We ran r2SCAN on Ta at the Σ11 symmetric tilt grain boundary of bcc Mo with boundary plane (332) and tilt axis [1-10] (one Mo atom replaced by solute per 0.93 nm² of GB, 1.9 Å from the boundary plane) (remark: this method missed its lab check) and found that its energy of the segregated solute minus that of the solute on a substitutional site in bulk Mo is 0.33 eV.
We ran r2SCAN on Ru at the Mo(110)/α-quartz SiO2(0001) coincidence interface with O-terminated SiO2 (1 solute per 1.19 nm², 17:6 surface unit cell match, twist angle 4.7°, SiO2 strain -0.9% and -4.3%) (remark: not checked against measurements; an idealized interface, with no sites tried inside the SiO2; the partner has distorted) and found that its impurity segregation energy from substitutional solution in bulk molybdenum, energetically most favourable site (negative if bound) is -0.80 eV.
We ran RPBE on Cu at the Mo(001)/TiN(001) coincidence interface (1 solute per 0.79 nm², 8:9 surface unit cell match, twist angle 45°, TiN strain -0.7% and -0.7%) (remark: not checked against measurements; an idealized interface, with no sites tried inside the TiN) and found that its impurity segregation energy from substitutional solution in bulk molybdenum, energetically most favourable site (negative if bound) is -2.07 eV.